Calculated properties

compound & symmetry & case & functional & remark & result \\
\hline
Si2N2O & - & recoiling Si atom, sinoite structure, axes c < b < a, bonded to 3 N and 1 O, 200-atom cell at 0 K, kicked about 3° off the line of one of its bonds, towards that neighbour, 3° from pointing at a bonded neighbour, 97° from the c axis, on a line that passes 0.1 Å from the O atom 1.6 Å ahead, one trajectory after a recoil of 32.6 eV & r2SCAN & not checked against measurements & potential energy over the perfect crystal's (at the trajectory's highest frame) 25.22 eV \\
loss of SiH3 from adsorbed Si3H8, giving SiH3SiH2* and SiH3*, on Si-terminated Mo3Si(110) already carrying 3.7 PF3 per nm² & - & slab cell with a surface area of 1.35 nm² & harmonic transition-state theory on optB88-vdW//rev-vdW-DF2 & the same calculation in rev-vdW-DF2 missed its lab check on clean surfaces' barriers; the layer rearranges into a higher form than its reference, and a lower one may exist & log10 of the forward rate constant in s⁻¹ (200 °C) 0.6; log10 of the forward rate constant in s⁻¹ (300 °C) 2.7; log10 of the forward rate constant in s⁻¹ (400 °C) 4.2; log10 of the backward rate constant in s⁻¹ (300 °C, per site at unit coverages) -0.7; log10 of the reaction probability per collision from the gas (300 °C, if the layer doesn't block it) -5.9 \\
W-on-Ga substitutional defect near the amorphous HfO2/amorphous InGa3Zn2O8 heterointerface & - & d = 0.9 Å from interface 2 into a-InGa3Zn2O8, local coordination 4 × O & HSE06 & one site in one model; includes a wider rearrangement of the stack & effective correlation energy U (charge +1) -0.39 eV \\
Al2Lu & Fd-3m, no. 227 & complex of N in an interstitial position and the Lu vacancy & RPBE & not checked against measurements & formation energy relative to that of N's most stable site (extreme Al-rich limit, where a native defect costs no energy) 0.77 eV; formation energy relative to that of N's most stable site (extreme Lu-rich limit, where a native defect costs no energy) 2.75 eV; formation energy relative to that of N's most stable site (chemical potentials midway between their two extremes) 1.76 eV \\
a 6-layer stack of BN in Ab Bc Ab Ca Ab Bc stacking & - & sites lettered from the bottom, anions in capitals & HSE06 on r²SCAN+rVV10 geometries & not checked against measurements & valence band maximum relative to the vacuum above (at 0.98 of the way from Γ to K) -6.444 eV; share of the valence band maximum on layer 1 from the bottom 0.00 %; share of the valence band maximum on layer 2 from the bottom 0.00 %; share of the valence band maximum on layer 3 from the bottom 3 %; share of the valence band maximum on layer 4 from the bottom 93 %; share of the valence band maximum on layer 5 from the bottom 4 % \\
interstitial H in amorphous Ga2O3 & - & Fermi level at the conduction band minimum, against ½H2 & HISS & a learned potential made the glass; the activation energy is too high, to judge by measurements & standard deviation over samples of the lowest formation energy plus long-range migration barrier (charge +1) 0.18 eV \\
amorphous oxide with a metal composition of In:Ga:Zn = 10:1:1 & - & O atom (neighbours In at 2.09 Å (which has 5 O), In at 2.15 Å (5 O), In at 2.18 Å (6 O)), quenched structure 1, no defects, broadening of 1 eV, energy axis shifted so the ZnO peak matches experiment & r²SCAN with a full core hole & such values missed their lab check; a learned potential made the glass & onset of the O K-edge absorption (where the cross-section reaches 0.25 Mb) 531.22 eV; centroid of the O K-edge absorption (over 528 to 548 eV) 538.32 eV; peak energy of the O K-edge absorption (1st of 2 peaks) 532.9 eV; peak energy of the O K-edge absorption (2nd of 2 peaks) 540.0 eV \\
monoclinic HfO2 & P21/c, no. 14 & complex of a Sc-for-Hf substitution and a Ta-for-Hf substitution, lowest-energy configuration for each charge state & DD-r²SCAN & not checked against measurements & lowest principal value of the elastic dipole (positive if it expands the crystal) (charge 0) -6.9 eV; middle principal value of the elastic dipole (positive if it expands the crystal) (charge 0) -4.9 eV; highest principal value of the elastic dipole (positive if it expands the crystal) (charge 0) -4.3 eV \\